DFT results

Within r2SCAN+U+rVV10, Hg2V3Cl8 (space group C2/m) is found to have a minimum V–Cl interatomic distance of 2.36 Å and a minimum Hg–Hg interatomic distance of 3.39 Å.

Be17Os3 (space group Im-3) was studied in r2SCAN, where its minimum Be–Be interatomic distance equals 2.04 Å and its minimum Os–Be interatomic distance equals 2.39 Å.

AgCoZn6 (space group P4/mmm) was studied in r2SCAN, where its minimum Co–Zn interatomic distance equals 2.64 Å, its minimum Zn–Zn interatomic distance equals 2.64 Å and its minimum Ag–Zn interatomic distance equals 2.65 Å.

Sc4Se6Y (space group Cmcm) was studied in r2SCAN, where its minimum Sc–Se interatomic distance equals 2.70 Å and its minimum Y–Se interatomic distance equals 2.84 Å.

CdSnP14 (space group Pnma) was studied in r2SCAN, where its minimum P–P interatomic distance equals 2.19 Å, its minimum Cd–P interatomic distance equals 2.59 Å and its minimum Sn–P interatomic distance equals 2.68 Å.

cubic γ-brass Al8Cr5 was studied in r2SCAN, where its minimum Cr–Al interatomic distance equals 2.59 Å.

Pb(SeO3)2 (space group P21/c) was studied in r2SCAN, where its minimum Se–O interatomic distance equals 1.70 Å and its minimum Pb–O interatomic distance equals 2.16 Å.

CrRu6Ir2 (space group C2/m) was studied in r2SCAN, where its minimum Ru–Ru interatomic distance equals 2.61 Å, its minimum Cr–Ir interatomic distance equals 2.65 Å and its minimum Cr–Ru interatomic distance equals 2.65 Å.

Ag2CaF8Ge (space group P2/m) was studied in r2SCAN, where its minimum Ge–F interatomic distance equals 1.78 Å, its minimum Ca–F interatomic distance equals 2.18 Å and its minimum Ag–F interatomic distance equals 2.34 Å.

Within r2SCAN+rVV10, BiP2RbS6 (space group P2_1) is found to have a minimum P–S interatomic distance of 1.97 Å, a minimum Bi–S interatomic distance of 2.77 Å and a minimum Rb–S interatomic distance of 3.27 Å.

Au2Ge2La (space group P4/nmm) was studied in r2SCAN, where its minimum Au–Ge interatomic distance equals 2.51 Å and its minimum La–Ge interatomic distance equals 3.42 Å.

Within r2SCAN, BaMgZn2F8 (space group P-1) is found to have a minimum Zn–F interatomic distance of 1.92 Å, a minimum Mg–F interatomic distance of 1.97 Å and a minimum Ba–F interatomic distance of 2.57 Å.

Within r2SCAN+rVV10, C11H11ClFeSi (space group Cc) is found to have a minimum C–H interatomic distance of 1.08 Å, a minimum C–C interatomic distance of 1.42 Å, a minimum Si–C interatomic distance of 1.84 Å, a minimum Fe–C interatomic distance of 2.00 Å and a minimum Si–Cl interatomic distance of 2.08 Å.

B6VY2 (space group P6/mmm) was studied in r2SCAN, where its minimum B–B interatomic distance equals 1.75 Å, its minimum V–B interatomic distance equals 2.52 Å and its minimum Y–B interatomic distance equals 2.62 Å.

Within r2SCAN+rVV10, Cl6LiRbTc (space group P-31c) is found to have a minimum Tc–Cl interatomic distance of 2.36 Å, a minimum Li–Cl interatomic distance of 2.52 Å and a minimum Rb–Cl interatomic distance of 3.23 Å.

Ba2FeO6Sn (space group Fm-3m) was studied in r2SCAN+U, where its minimum Fe–O interatomic distance equals 1.98 Å, its minimum Sn–O interatomic distance equals 2.07 Å and its minimum Ba–O interatomic distance equals 2.87 Å.

Ba2AgBiO6 (space group Fm-3m) was studied in r2SCAN, where its minimum Bi–O interatomic distance equals 2.10 Å, its minimum Ag–O interatomic distance equals 2.11 Å and its minimum Ba–O interatomic distance equals 2.98 Å.

Within r2SCAN+U, MnO9Ra3Sn2 (space group P-3m1) is found to have a minimum Mn–O interatomic distance of 1.98 Å, a minimum Sn–O interatomic distance of 2.08 Å and a minimum Ra–O interatomic distance of 2.89 Å.

MnNbS4 (space group C2/m) was studied in r2SCAN+rVV10, where its minimum Mn–S interatomic distance equals 2.37 Å and its minimum Nb–S interatomic distance equals 2.43 Å.

Rh2CrGa (space group P4/mmm) was studied in r2SCAN, where its minimum Rh–Cr interatomic distance equals 2.61 Å and its minimum Rh–Ga interatomic distance equals 2.61 Å.

Within r2SCAN, AlMg2Sc3 (space group P4/mmm) is found to have a minimum Sc–Al interatomic distance of 2.96 Å and a minimum Sc–Mg interatomic distance of 3.09 Å.

Within r2SCAN, ScNiSn2 (space group Cmcm) is found to have a minimum Ni–Sn interatomic distance of 2.61 Å and a minimum Sc–Ni interatomic distance of 2.81 Å.

Within r2SCAN, Ti3P (space group I-4) is found to have a minimum Ti–P interatomic distance of 2.49 Å.

Within r2SCAN+rVV10, C21H14ClNO (space group P-1) is found to have a minimum C–H interatomic distance of 1.08 Å, a minimum C–O interatomic distance of 1.22 Å, a minimum C–C interatomic distance of 1.35 Å, a minimum C–N interatomic distance of 1.40 Å and a minimum C–Cl interatomic distance of 1.74 Å.